Simulation summary

formula, symmetry, system, theory, remark, result
4H-SiC, -, "H in an interstitial position paired with substitutional N on the C site, lowest-energy configuration for each charge state", r2SCAN, the pair may not be bound; not checked against measurements, "relaxation volume (charge +2, Fermi level at the valence band top) 0.2 Å³; relaxation volume (charge +2, Fermi level at the conduction band bottom) 0.9 Å³; slope of the formation energy with tensile biaxial strain in the (001) plane (charge +2, Fermi level at the valence band top) -70 meV/%; slope of the formation energy with tensile strain under uniaxial stress along [100] (charge +2, Fermi level at the valence band top, minimum over orientations) -67 meV/%; slope of the formation energy with tensile strain under uniaxial stress along [100] (charge +2, Fermi level at the valence band top, maximum over orientations) -6 meV/%"
sapphire (Al2O3), -, "substitutional Zr on the Al site paired with substitutional F on the O site, lowest-energy configuration for each charge state", DD-r2SCAN, the spin is unsure; not checked against measurements, "relaxation volume (charge 0) 16.1 Å³; slope of the formation energy with tensile biaxial strain in the (001) plane (charge 0) -327 meV/%; slope of the formation energy with tensile strain under uniaxial stress along [100] (charge 0, minimum over orientations) -200 meV/%; slope of the formation energy with tensile strain under uniaxial stress along [100] (charge 0, maximum over orientations) -73 meV/%"
AlN, -, "native N interstitial paired with substitutional Hf on the Al site, lowest-energy configuration for each charge state", HSE06, not checked against measurements, "relaxation volume (charge +1, Fermi level at the valence band top) 17.4 Å³; relaxation volume (charge +1, Fermi level at the conduction band bottom) 24.4 Å³; slope of the formation energy with tensile biaxial strain in the (001) plane (charge +1, Fermi level at the valence band top) -368 meV/%; slope of the formation energy with tensile strain under uniaxial stress along [100] (charge +1, Fermi level at the valence band top, minimum over orientations) -170 meV/%; slope of the formation energy with tensile strain under uniaxial stress along [100] (charge +1, Fermi level at the valence band top, maximum over orientations) -71 meV/%"
wurtzite GaN, P63mc, "As on N's site next to interstitial Li, in its lowest form at each charge", HSE06, the pair may not be bound; not checked against measurements, "relaxation volume (charge +2, Fermi level at the valence band top) 22.4 Å³; relaxation volume (charge +2, Fermi level at the conduction band bottom) 34.6 Å³; slope of the formation energy with tensile biaxial strain in the (001) plane (charge +2, Fermi level at the valence band top) -445 meV/%; slope of the formation energy with tensile strain under uniaxial stress along [100] (charge +2, Fermi level at the valence band top, minimum over orientations) -175 meV/%; slope of the formation energy with tensile strain under uniaxial stress along [100] (charge +2, Fermi level at the valence band top, maximum over orientations) -140 meV/%"
monoclinic HfO2, P21/c, "S on O's site next to Ta on Hf's site, in its lowest form at each charge", HSE06, not checked against measurements, "relaxation volume (charge +1, Fermi level at the valence band top) 1.0 Å³; relaxation volume (charge +1, Fermi level at the conduction band bottom) 1.1 Å³; slope of the formation energy with tensile biaxial strain in the (001) plane (charge +1, Fermi level at the valence band top) -187 meV/%; slope of the formation energy with tensile strain under uniaxial stress along [100] (charge +1, Fermi level at the valence band top) 37 meV/%"
ordered Hf0.5Zr0.5O2, #7, "substitutional N on the O site paired with substitutional La on the Zr site, chemically ordered alloy, most stable configuration at every charge state", r2SCAN, not checked against measurements, "relaxation volume (charge +2, Fermi level at the valence band top) 18.2 Å³; relaxation volume (charge +2, Fermi level at the conduction band bottom) 22.3 Å³; slope of the formation energy with tensile biaxial strain in the (001) plane (charge +2, Fermi level at the valence band top) -382 meV/%; slope of the formation energy with tensile strain under uniaxial stress along [100] (charge +2, Fermi level at the valence band top) -74 meV/%"